Calculated properties

crystal	case	theory	closest Ru-Mo approach [Å]	Bader charge qB of the Ru impurity [e]	normal expansion relative to the clean grain boundary [Å]
Ru-decorated Σ3 (112)[1-10] coherent twin boundary of bcc Mo	substituting for Mo, 2.74 solute atoms per nm²	r2SCAN meta-GGA	2.67	-0.83	-0.04